First-principles data

Formula, System, Theory, Remark, Ionization potential of the positively poled surface [eV], Ionisation energy at the polarisation's negative face [eV], Electron affinity of the positive polar surface [eV], Electron affinity of the negative polar surface [eV], Calculated band gap (counting any surface states) [eV]
isolated slab with 8 metal-atom layers built from bulk ferroelectric Pca21 ZrO2 in the (011) orientation, "top and bottom surfaces each with 1 adsorbed NH3 per 38 Å² cell, polar direction c", one-shot HSE06 on r2SCAN+rVV10 orbitals and geometries, not checked against measurements; it may have no barrier to the lower form; sensitive to the arrangement of H; only metastable; the k-mesh can miss a band edge, 4.46, 6.40, 1.39, 3.33, 3.08
isolated slab with 7 metal-atom layers built from bulk ferroelectric Pca21 HfO2 in the (101) orientation, "c as the polar axis, unpassivated", one-shot HSE06 on r2SCAN+rVV10 orbitals and geometries, not checked against measurements; it may have no barrier to the lower form; only metastable; the k-mesh can miss a band edge, 5.21, 7.51, 1.62, 3.92, 3.59